Simulation summary

- orthorhombic Cu2ZnSiS4, Sn_Cu, 1 in 8: HSE06 calculated widest gap near the Fermi level 1.497 eV, calculated gap between filled and empty levels 0.000 eV; vs measured: undoped Cu2ZnSiS4 (orthorhombic wurtz-stannite, Pmn21): optical gap 3.25 eV (optical band edge)
- SrMg2H6 (P4/mmm, No. 123), V_H^{0} (site 1 of 3), 72-atom cell: N12 net spin moment of the cell 1 μB, largest spin moment on one atom 0.035 μB
- ScNbPd6 (P4/mmm, No. 123): r²SCAN density of states within about 0.4 eV of the Fermi level 0.447 states/eV per atom
- ScZr4Se8 (R-3m, No. 166), V_Se^{0} (4-fold site), 26-atom cell: LDA density of states within about 0.4 eV of the Fermi level 0.490 states/eV per atom
- Mg5Au3(101) (I4/mcm, No. 140), 11.9 Å film: PBEsol work function 3.84 eV
- Sr2TeH2(100) (I4/mmm, No. 139), 8.2 Å film: PET-OMAD-S+D3(BJ) (machine-learned potential) surface energy 1.13 J/m2
- GeS2 (Fdd2), (010) surface, 15.0 Å film: PBEsol ionization energy 6.15 eV
- InAlP2 (Cm, No. 8): PBEsol volume 22.8 Å³/atom
- KP2BiSe6 (P21), Sn substituting for Bi, 1 in 4: r²SCAN calculated widest gap near the Fermi level 1.710 eV, calculated gap between filled and empty levels 0.276 eV
- AgGaSeSO8 (Cm, No. 8): PBEsol mean electron mass 0.49 m_e
- KAsF6 (C2/m): r2SCAN+D4+SOC calculated smallest direct gap 6.803 eV
- C40 TiSi2 (P6222): PBEsol+DMFT largest lasting moment of a d shell in the paramagnet 0.093 μB, largest instantaneous moment of a d shell 1.636 μB
- Pb3Hf2SnO9 (P3m1, No. 156), Au_Pb (site 3 of 3), 1 in 9: r²SCAN net spin moment of the cell 1 μB, largest spin moment on one atom 0.385 μB
- ZrRhCuSi2 (I-4m2, No. 119), Zn_Cu, 1 in 5: HSE06 density of states within about 0.4 eV of the Fermi level 0.298 states/eV per atom
- PdZn5 (Amm2, No. 38): HSE06 density of states within about 0.2 eV of the Fermi level 0.239 states/eV per atom
- CoPd5As (P4/mmm, No. 123), V_Pd^{0} (12-fold site), 28-atom cell, from the pure elements: SevenNet-0 (machine-learned potential) defect formation energy 1.33 eV
- CeBr3 (P63/m, No. 176): r²SCAN (remark: doubtful: the cell isn't fully relaxed) net moment 0.25 μB/atom
- In2AlSb3 (Cmc21, No. 36): PBEsol lattice constant a 5.915 Å, lattice constant b 6.073 Å, lattice constant c 17.17 Å
- FeCo2PtNi4 (P4mm), neutral Co vacancy, 32-atom cell: r²SCAN mean outward shift of the defect site's first shell of neighbours -0.010 Å, largest shift of a host atom 0.065 Å
- Ta8In2SnPbC4 (Imm2, No. 44): PBEsol density of states within about 0.4 eV of the Fermi level 0.445 states/eV per atom, energy of mixing from Ta4InSnC2 and Ta4InPbC2 in the P-6m2 structure 1.551 meV/atom
- MnNi14As (P4/mmm), neutral Ni vacancy (site 5 of 5), 32-atom cell, from the pure elements: r²SCAN defect formation energy 1.25 eV
- Ca6NiSb2 (P-62m, No. 189): PBEsol (remark: without LO-TO splitting) top optical phonon 227 cm-1
- La8PtGe5 (I-4, No. 82), Al_Ge (site 2 of 2), 1 in 10: r²SCAN lattice constant a 9.291 Å, lattice constant c 9.516 Å, mean distance from the doped site to its 8 nearest neighbours 3.295 Å, change in volume per atom 0.368 %
- Mg3Zn18S9P2Te10 (P1, No. 1), middle pair: HSE06 (remark: doubtful: it includes the strain energy of another functional's geometry) interaction energy of the pair (negative for attraction) -0.072 eV